DFT results

## Na3H2At (space group I4/mmm, #139)
HISS+SOC results
calculated direct band gap: 4.346 eV

## MnIr2 (space group Cmmm, #65)
GGA-PBEsol results
E_form: -0.1 eV atom⁻¹

## CsSiTe3 (space group P-1, #2)
r²SCAN-L results
calculated band-gap energy: 1.3 eV

## zinc-blende ZnS (space group F-43m, #216)
TPSSh results
calculated direct band gap: 3.074 eV
expt.: band gap = 3.6 eV (sphalerite)

## Rh2CoNi (space group C2/m, #12)
GGA-PBEsol results
lowest optical phonon frequency at Γ (imaginary shown as negative): 135.1 1/cm

## Mg3P2 (space group P-3m1, #164)
r²SCAN results
lowest optical phonon frequency at Γ (imaginary shown as negative): 149.2 1/cm

## MgCuSn (space group F-43m)
r²SCAN+SOC results
E_form: -0.2 eV atom⁻¹

## KLiPdCl6 (space group P312, #149), -0.8% biaxial strain in the (11-20) plane
PET-OMat-S (machine-learned potential) results
atomic volume: 28 Å³/atom

## ordered Rb0.5K0.5O (space group C2/c, #15)
GGA-PBEsol results
elastic Debye temperature θ_D: 252.2 K

## TiTaCu2 (space group Pmmm, #47)
PET-OMAD-S (machine-learned potential) results
E_form: 0.0 eV atom⁻¹

## Ga2NSb (space group Pmc21, #26), at 6 GPa
GGA-PBEsol results
atomic volume: 17 Å³/atom

## KNaN2Cl (space group C2/m, #12)
HSE12s results
atomic volume: 20 Å³/atom

## ordered Al2STe1.5Se0.5 (space group P1, #1)
MS2 results
remark: doubtful: it includes the strain energy of another functional's geometry
mixing energy relative to Al2SSe2 and Al2STe2 in the Imm2 structure: 8.936 meV per atom

## ordered AlP0.2As0.6Sb0.2 (space group Imm2, #44)
GGA-PBEsol results
lowest optical phonon frequency at Γ (imaginary shown as negative): 57.85 1/cm

## Y2TiRh3 (space group P4/mmm, #123)
HSE results
density of states within about 0.2 eV of the Fermi energy: 0.494 states/eV per atom

## ordered Mg0.2Cd0.4Zn0.4Se (space group R3m, #160)
r²SCAN results
E_form: -0.9 eV atom⁻¹

## Li2RaPbSe4 (space group I-42m, #121)
r²SCAN results
hole conductivity effective mass (directional harmonic mean): 0.841 mₑ

## AgCuHgPbTe4 (space group I-4, #82), on the lattice of AgCuHgGeTe4
HSE results
calculated band-gap energy: 0.0 eV

## ordered ZrTeS0.25Se0.75 (space group Cm, #8)
rVV10 results
density of states within about 0.4 eV of the Fermi energy: 0.249 states/eV per atom
shear modulus (VRH average): 18.64 GPa
VRH-averaged elastic modulus E: 46.28 GPa
isotropic Poisson ratio (VRH): 0.241
longitudinal sound velocity v_l (polycrystalline): 3.151 km s⁻¹
polycrystalline transverse sound velocity: 1.839 km s⁻¹

## BaAl2O4 (space group Ama2, #40), +2% biaxial strain in the (001) plane, other dimensions held
GGA-PBEsol results
E_strain: 7.986 meV per atom
average in-plane stress (σ_xx + σ_yy)/2 (tensile > 0): 4.140 GPa

## MgPtPdSn (space group F-43m, #216)
SevenNet-l3i5 (machine-learned potential) results
elastic stiffness constant C11: 125.7 GPa
elastic stiffness constant C12: 137.5 GPa
elastic stiffness constant C44: 47.72 GPa

## Sr3In (space group P4/mmm, #123)
r²SCAN results
density of states within about 0.2 eV of the Fermi energy: 0.873 states/eV per atom
Fermi-surface average of v_F: 4.132 10⁵ m/s
direction-averaged Drude plasma frequency: 3.533 eV
unscreened plasma energy in the basal plane: 3.350 eV
c-axis unscreened plasma energy: 3.874 eV
bulk resistivity × MFP, directional mean: 20.30 10⁻¹⁶ Ω m²

## ordered Hf0.5Zr0.5TiP (space group I4mm, #107)
HSE12s results
atomic volume: 16 Å³/atom

## HgPb3S3Se (space group R3m, #160)
r²SCAN results
calculated band-gap energy: 0.7 eV